Calculated properties

reaction SiHCl3* → SiHCl2* + Cl* on Si-terminated MnP-type RhSi(011) (axes b < a < c) precovered with 7.6 Cl per nm², slab cell with a surface area of 1.58 nm² by harmonic transition-state theory on r2SCAN+rVV10//rev-vdW-DF2 (remark: the same calculation in rev-vdW-DF2 missed its lab check on clean surfaces' barriers; the layer rearranges into a higher form than its reference, and a lower one may exist; may be too fast, as any rise to the separated fragments isn't counted) -> log₁₀ of the forward rate constant k<sub>f</sub> (s⁻¹) at 200 °C -11.1, log₁₀ of the forward rate constant k<sub>f</sub> (s⁻¹) at 300 °C -7.1, log₁₀ of the forward rate constant k<sub>f</sub> (s⁻¹) at 400 °C -4.3, log10 of the reactive uptake coefficient at 300 °C, excluding site blocking by the layer -20.5
BTO (P4mm), tetragonal perovskite, [101] uniaxial tensile stress, remaining stresses relaxed to zero by r2SCAN meta-GGA (remark: in r2SCAN the structure is unstable, or nearly so, even before it's strained) -> transverse strain ε_[010] under an applied tensile strain of 10% -4.0 %, transverse strain ε_[010] under an applied tensile strain of 12.5% -5.0 %
RuTi (Pm-3m), Y diffusing by the vacancy mechanism, starting from Y_Ru + V_Ru, lowest-energy pair with Y moved to the Ti site by r2SCAN meta-GGA (remark: a structure wasn't relaxed in its final electronic state) -> yttrium Bader net charge in the minimum-energy state 1.41 e, m_Y, lowest-energy state 0.07 μB, defect relaxation volume in the ground state 9.7 Å3, shortest Y–Ru interatomic distance in the most stable configuration 2.71 angstrom, shortest Y–Ti interatomic distance in the most stable configuration 2.94 angstrom
amorphous Nb2O5, reaction Nb-O + CH3OH → Nb-OCH3 + H-O of one molecule with one Nb-O bond, at one 1.83 Å bond picked as typical, with the attacked Nb bonded to 5 O, and the leaving O to 2 Nb at an angle of 136° to the bond, with the molecule beside it, before it reacts by r2SCAN+rVV10 (remark: a learned potential made the glass; other bonds change too) -> atoms-in-molecules (AIM) charge on the Nb undergoing attack 2.83 e, net Bader charge on the departing O -1.12 e, AIM charge on the oxygen atom from the reactant molecule -1.20 e, transferred-H Bader charge 0.64 e
amorphous In-Zn-O with In:Zn = 2:1, Zn atom (bonded to 3 O and 1 H; to 4 O without the defect; 1.67 Å from the defect) at interstitial H (charge -1; as H on metal; nearest metals Zn at 1.6 Å, Zn at 1.7 Å, In at 2.9 Å, In at 3.3 Å and Zn at 3.6 Å) by r2SCAN meta-GGA (remark: not checked against measurements; a learned potential made the glass; usually not the lowest form at this charge; includes a lasting rearrangement of the glass; without the cell's charged background, about 0.2 eV higher per unit of positive charge; with the core hole its sign may differ) -> initial-state zinc 1s core-electron binding energy minus its mean value in the film without defects 0.80 eV, ΔE<sub>B</sub>(Zn 1s, initial state) with respect to the same site in the defect-free cell 0.75 eV
an extra Ar atom in amorphous Ti35Al15N50, in one cell, at the highest saddle of the easiest endless path, with nearby atoms Ti 2.32, N 2.44, Al 2.51, N 2.52, N 2.57, Ti 2.59, Al 2.61 Å away, without zero-point energy by PBEsol on rescaled r2SCAN geometries (remark: not checked against measurements; a cell of the glass isn't fully settled; the settled glass's own saddles weren't calculated, which makes the barrier unsure; an unconverged hop may be higher; for H in metallic glasses such barriers are mostly above the measured ones; a learned potential made the glass) -> E<sub>P</sub> per atom, from Ar gas 6.75 eV
As_Ga centre near the interface of Al<sub>2</sub>O<sub>3</sub>-capped In<sub>0.5</sub>Ga<sub>0.5</sub>As(110), d = 0.9 Å from interface 2 on the In<sub>0.5</sub>Ga<sub>0.5</sub>As side, lower In<sub>0.5</sub>Ga<sub>0.5</sub>As (110) face contacting Al<sub>2</sub>O<sub>3</sub>, 3×As + 1×O coordination by TASK (remark: one site in one model; shallow levels aren't counted; includes a wider rearrangement of the stack) -> charge state with minimum formation energy at the In<sub>0.5</sub>Ga<sub>0.5</sub>As VBM 0.00 e, stable charge state at the CBM of In<sub>0.5</sub>Ga<sub>0.5</sub>As -1 e
isolated Ag atom on a suspended pristine InSe monolayer by RPBE on r2SCAN+rVV10 geometries (remark: the same calculation in r2SCAN+rVV10 missed its lab check) -> adsorption energy at the most stable site, relative to the isolated atom (positive = bound) -0.12 eV
amorphous In-Ga-Zn oxide (In:Ga:Zn = 1:1:2), Ga atom (neighbours O at 1.82, 1.83, 1.84 and 1.98 Å; nearest metal Ga at 2.78 Å; 1.79 Å from the defect) at an O vacancy (charge +2; the missing O was bonded to 1 In and 2 Ga; nearest metals Ga at 1.8 Å, In at 2.4 Å, Ga at 2.7 Å, Ga at 3.2 Å and In at 3.6 Å) by HSE06 on r2SCAN geometries (remark: such values missed their lab check; a learned potential made the glass) -> nuclear quadrupole coupling constant C_Q of ⁷¹Ga 28.5 MHz, η (EFG) 0.41
the gas-phase ligand exchange GaF3 + Si(CH3)3(N(CH3)2) → Ga(N(CH3)2)F2 + SiF(CH3)3 by PW6B95-D3(BJ)//ωB97X-D3(BJ) (remark: not checked against measurements) -> enthalpic barrier at 298 K from infinitely separated reactants along the singlet reaction path -74.1 kJ/mol
a Si dangling bond (backed by three Si) near the interface of HfSiO4 on Si(001), 0.5 Å into the Si from interface 2, the lower (001) face of Si against HfSiO4, total charge 0, reaction: Si-H + H′2 → Si-H′ + HH′ by r2SCAN+rVV10 (remark: one path at one site in one model; the same calculation in HSE06 missed its lab check) -> initial-state energy E<sub>IS</sub> referenced to the isolated neutral passivated dangling bond and H<sub>2</sub>(g) 0.06 eV, TS energy vs. isolated neutral passivated site + H<sub>2</sub>(g) 2.49 eV, energy of the reaction end point, taking the isolated charge-neutral passivated site plus H<sub>2</sub>(g) as zero 0.05 eV
vanadium mononitride (P-6m2), Mo diffusing interstitially by optB86b-vdW on r2SCAN geometries (remark: not checked against measurements) -> energy of the true interstitial relative to the lowest-energy configuration, in which it occupies a host site 1.68 eV
Al–As bond cleavage in Al(OH)<sub>2</sub>(H<sub>2</sub>O)-AsH<sub>2</sub> (a cluster model of AlAs) by HCl in aqueous solution, 3 extra explicit H2O, [etchant] = 1 M (pre-associated), not the lowest path found, metal first coordinates the incoming group by PBE0-D3(BJ)/SMD//B3LYP-D4 (remark: this method missed its lab check; the metal has fewer neighbors than in many solids, so may react far more easily than its film; the metal may hold too few waters; ωB97M-V's barriers on metals are below measured ones) -> largest free energy barrier at 25 °C measured from the reactants or any preceding minimum 44.9 kJ/mol
C (Fd-3m), Zr on C's site, charge -1, spin 1/2, about D2d symmetry, nucleus: C with 4 C at 1.51 to 1.54 Å, 5.07 Å from the atom with the most spin, mean of 8 alike by HSE06 hybrid DFT -> isotropic ¹³C hyperfine coupling constant 3.47 MHz, b(¹³C) (where A∥ = a + 2b) 0.05 MHz, Voronoi spin population of the atom 0.001 electrons
α-quartz SiO<sub>2</sub>(0001) with a silanol number of 9.7 OH/nm² (all geminal), etch step (*O)2SiF(OH) + HF(g) + H2O(g) → (*O)2SiF2 + H2O(g) + H2O(g) (HF replacing OH, with H2O as the proton's relay), A<sub>cell</sub> = 1.44 nm² by transition-state theory on r2SCAN+rVV10 (remark: this method missed its lab check on barriers; the products lie above the transition state) -> log10 of the rate constant in s⁻¹ for reaction from the adsorbed state at 25 °C -1.1, log10 of the rate constant in s⁻¹ for reaction from the adsorbed state at 250 °C 4.7, log10 of the rate constant in s⁻¹ for reaction from the adsorbed state at 600 °C 7.8
bilayer of a-HfO<sub>2</sub> on top of a-InGa<sub>3</sub>Zn<sub>2</sub>O<sub>8</sub>, added F atom (bonded to 1 Hf at 1.95 Å; 1.0 Å into the amorphous InGa3Zn2O8 from the interface) at an O vacancy with added 2 F (charge 0; 1.4 Å into the amorphous InGa3Zn2O8 from the interface) in a stack by PBEsol ΔSCF on HSE06 geometries (remark: atoms' shifts narrowly missed their lab check; one small model of the interface; includes a wider rearrangement of the stack) -> F 1s core-electron binding energy (CEBE) relative to E<sub>v</sub> of amorphous InGa<sub>3</sub>Zn<sub>2</sub>O<sub>8</sub>, after one-point calibration to experiment 682.21 eV
amorphous In-Ga-O with In:Ga = 3:1, O atom (bonded to 4 In; 2.81 Å from the defect) at interstitial H (charge -1; as H on metal; nearest metals In at 1.8 Å, In at 2.1 Å, In at 2.8 Å, In at 2.9 Å and In at 3.5 Å) by LAK on r2SCAN geometries (remark: such values missed their lab check; a learned potential made the glass; usually not the lowest form at this charge; the sign means little, as η is near 1) -> C_Q(¹⁷O) 2.34 MHz
amorphous oxide with a metal composition of In:Ga:Zn = 5:1:6, O atom (bonded to 1 In and 3 Zn; 3.81 Å from the defect) at an O vacancy (charge +2; the missing O was bonded to 1 In, 1 Ga and 2 Zn; nearest metals Zn at 1.9 Å, Zn at 2.2 Å, Ga at 2.4 Å, In at 2.6 Å and Zn at 3.1 Å) by HSE06 on r2SCAN geometries (remark: such values missed their lab check; a learned potential made the glass) -> C_Q(¹⁷O) 1.68 MHz
InGaZnO<sub>4</sub> (amorphous), Ga atom (neighbours O at 1.86, 1.90 and 1.90 Å; H at 1.54 Å; nearest metal Ga at 3.16 Å; 1.54 Å from the defect) at an O vacancy with one H 2.3 Å away (charge -1; as H on metal; the missing O was bonded to 1 In and 2 Ga; the metals nearest to the vacant site are Ga at 1.5 Å, Zn at 1.6 Å, Zn at 2.3 Å, Ga at 2.5 Å and Ga at 3.0 Å) by HSE06 ΔSCF on r2SCAN geometries (remark: not checked against measurements; a learned potential made the glass; metals trap two of the electrons, and in HSE06 such forms are almost never as stable as charge +1; without the cell's charged background, about 0.2 eV higher per unit of positive charge) -> Ga 2p chemical shift in binding energy, referenced to the average of all Ga sites in the defect-free film 0.14 eV
TiN(111), with a full layer of O in the places of the next N, and H on one O in three, reaction O-H* + InMe3 → O-InMe2* + CH4 (first ligand exchange), 0.93 nm² cell by r2SCAN+rVV10 -> formed In-O bond length in the final state (FS) 2.31 angstrom
Si0.5Ge0.5(100)-(2×1), with one H on each dimer atom, etch step (*Ge)2(*SiH)Ge• + IF5(g) → (*Ge)2(*SiH)GeF + IF4(g) (the dangling bond taking F from IF5), 1.22 nm² cell by transition-state theory on r2SCAN+rVV10 (remark: this method missed its lab check on barriers; a barrierless path may exist; one random arrangement of the alloy; semilocal DFT tends to lower or remove radicals' barriers) -> log₁₀ of the barrier-crossing rate (s⁻¹ per free site) from the gas phase at 25 °C and 1 Torr 3.7, log₁₀ of the barrier-crossing rate (s⁻¹ per free site) from the gas phase at 250 °C and 1 Torr 3.1, log₁₀ of the barrier-crossing rate (s⁻¹ per free site) from the gas phase at 600 °C and 1 Torr 3.0, log10 of the rate constant in s⁻¹ for reaction from the adsorbed state at 25 °C 10.0, log10 of the rate constant in s⁻¹ for reaction from the adsorbed state at 250 °C 11.4, log10 of the rate constant in s⁻¹ for reaction from the adsorbed state at 600 °C 12.2
sapphire (aluminum oxide), Si incorporated on the Al sublattice next to Mg incorporated on the Al sublattice, charge -1, spin 1/2, about C1 symmetry, nucleus: Si with 3 O at 1.69 to 1.74 Å, part of the defect and with the most spin by HSE06 hybrid DFT (remark: this charge is never the stable one; the isotropic part lacks core polarization) -> isotropic HFCC of ²⁹Si -2494 MHz, ²⁹Si anisotropic hyperfine parameter b (with A∥ = a + 2b) -48.4 MHz
the reaction CH3CH(CH3)OH* → CH3C(CH3)OH* + H* on Ru(0001) precovered with 2.5 acac per nm², 1.59 nm² cell, acac: acetylacetonate by r2SCAN+rVV10//rev-vdW-DF2 (remark: the same calculation in rev-vdW-DF2 missed its lab check on clean surfaces' barriers; the barrier may be too high, as the path starts above the reactants' lowest state; the clean surface's cell may differ in width) -> difference in gas-referenced transition-state energy between the covered and clean surfaces (covered − clean) 0.82 eV
gas-phase reaction GeCl<sub>2</sub>I<sub>2</sub> + HI → GeClI<sub>3</sub> + HCl by transition-state theory with Eckart tunneling on PBE0-D3(BJ)//ωB97X-D3(BJ) (remark: the same calculation in ωB97M-V missed its lab check on rates) -> log10 k at 100 °C (high-pressure limit, k in cm³ molecule⁻¹ s⁻¹) -30.0, log10 k at 200 °C (high-pressure limit, k in cm³ molecule⁻¹ s⁻¹) -26.5, log10 k at 300 °C (high-pressure limit, k in cm³ molecule⁻¹ s⁻¹) -24.3, log10 k at 400 °C (high-pressure limit, k in cm³ molecule⁻¹ s⁻¹) -22.7